When a vacancy of Si next to interstitial O in diamond cubic Si (Fd-3m) (charge +1, spin 1/2, about C2v symmetry, nucleus: Si with 4 Si at 2.35 to 2.38 Å, 3.63 Å from the atom with the most spin, mean of 2 alike) is calculated with DD-PBE0 on HSE06 geometries (remark: the isotropic part lacks core polarization), the isotropic ²⁹Si hyperfine coupling a is -17.1 MHz and the axial ²⁹Si hyperfine coupling b (A∥ = a + 2b) is -2.02 MHz.